Simulation summary

Calculations on BaCN2 (space group R-3m) (+1% biaxial strain in the (0001) plane) with r²SCAN yield an atomic volume of 21 Å3/atom.